Calculated properties

With HISS, we obtain for a substitutional fluorine impurity (F_O) in low-density (5.53 g cm⁻³) amorphous InGaZnO4 (mean over sites) (remark: a learned potential made the glass; not checked against measurements; some of the neutral vacancies are shallow in r2SCAN, and may ionise in a larger cell) a Fermi level, counted upwards from the conduction band minimum, at which the ion takes two electrons and parts into a neutral O vacancy and a distant ion (charge +1) of 0.13 eV. Calculations on F-doped amorphous In-Ga-O (one F_O, In:Ga = 1:1) (at an O site originally bonded to Ga at 2.02 Å, In at 2.09 Å, In at 2.17 Å, In at 2.33 Å) with HSE06 (relaxed in HSE06) (remark: a learned potential made the glass; not checked against measurements; one site in one model) yield a Fermi level, counted upwards from the conduction band minimum, at which the ion takes two electrons and parts into a neutral O vacancy and a distant ion (charge +1) of 0.14 eV. With DD-PBE0, we obtain for F-doped amorphous In-Zn-O (one F_O, In:Zn = 1:2) (at an O site originally bonded to Zn at 1.88 Å, Zn at 1.92 Å, Zn at 1.94 Å, Zn at 2.12 Å) (remark: a learned potential made the glass; not checked against measurements; one site in one model) a Fermi level, counted upwards from the conduction band minimum, at which the ion takes two electrons and parts into a neutral O vacancy and a distant ion (charge +1) of 0.40 eV. Calculations on fluorine incorporated in place of oxygen in an amorphous oxide of In, Ga and Zn in the atomic ratio 2:1:1 (at an O site originally bonded to Ga at 1.86 Å, Ga at 1.90 Å, In at 2.05 Å) with HISS (remark: a learned potential made the glass; not checked against measurements; one site in one model; includes a lasting rearrangement of the glass) yield a Fermi level, counted upwards from the conduction band minimum, at which the ion takes two electrons and parts into a neutral O vacancy and a distant ion (charge +1) of 0.23 eV.